Computed values

According to DFT (r2SCAN), O vacancy near the amorphous Y2O3/amorphous SiO2 interface (interface 1, depth 1.3 Å into a-Y2O3, 4 yttrium neighbors) (remark: one site in one model; not converged with the cell's size; a lower structure may be missing; the same calculation in HSE06 missed its lab check) has a (+2/+1) charge transition level above the a-Y2O3 VBM of 3.00 eV.